* amorphous SiO2 with 4.1 F atoms/nm², N atom (bonded to 2 C and Mo, and to Si of the surface) of intact adsorbed Mo(NtBu)2(NMe2)2, adsorbate coverage of 0.69 per nm²: r2SCAN on r2SCAN+rVV10 geometries (remark: one small patch, and a learned potential made the glass; the surface is metastable, as it has a lower form) Bader charge of N (ground state) -1.38 e, Bader charge of N (with the core hole, counting its charge) -1.27 e, adsorbate's gain of Bader electrons with the core hole (which overstates the charge transfer) 0.12
* bare NiSi(010), in the setting Pnma, whose b is the shortest axis, N atom (bonded to 2 C and Hf, and to Ni of the surface) of intact adsorbed Hf(NEtMe)4, coverage 0.44 per nm²: r2SCAN on r2SCAN+rVV10 geometries (remark: the thin slab distorts; the surface is metastable, as it has a lower form) Bader charge of N (ground state) -1.22 e, Bader charge of N (with the core hole, counting its charge) -1.18 e, adsorbate's gain of Bader electrons with the core hole (which overstates the charge transfer) 0.60
* wurtzite GaN, complex formed by Ga-site Ca and Li in an interstitial position, in the q = 0 charge state: r2SCAN Bader charge of N (one atom 0.2 Å from the defect's centre) -1.72 e, Bader charge of Ga (one atom 1.9 Å from the defect's centre) 1.58 e, Bader charge of Ga (mean over 2 atoms 2.0 Å from the defect's centre) 1.58 e, Bader charge of N (one atom 3.1 Å from the defect's centre) -1.62 e, Bader charge of N (mean over 2 atoms 3.2 Å from the defect's centre) -1.66 e, Bader charge of N (mean over 3 atoms 3.5 Å from the defect's centre) -1.67 e
* bare β-Si3N4(0001), surface N atom (bonded to 2 Si, and to C and Co of the adsorbate; 0.3 Å below the adsorbate-free surface's top heavy atom) beside intact adsorbed dicobalt hexacarbonyl tert-butylacetylene, coverage 0.67 per nm²: r2SCAN on r2SCAN+rVV10 geometries (remark: the surface is metastable, as it has a lower form; partly dissociated, with a bond stretched by over 18%; at best metastable, as a reacted form is lower; a bond of the surface opens) Bader charge of N (ground state) -1.83 e, Bader charge of N (with the core hole, counting its charge) -1.53 e